Computed values

[PBE] antifluorite Na2Se [Fm-3m]: density = 2.58 g/cm³, energy above competing phases = -216 meV/atom, cohesive energy = 2.67 eV/atom [expt.: density 2.62 g/cm³ (298 K), cohesive energy 2.72 eV per atom (heats of formation)]
[r2SCAN+rVV10] CoCsTe2 [P-1]: density = 5.20 g/cm³, energy above competing phases = 88 meV/atom, cohesive energy = 3.23 eV/atom
[PBE] Na2Cs3SiAs3 [C2/m]: density = 3.84 g/cm³, energy above competing phases = -2 meV/atom, cohesive energy = 2.42 eV/atom
[PBE] CsGeSbS4 [P21]: density = 3.43 g/cm³, energy above competing phases = -1 meV/atom, cohesive energy = 3.39 eV/atom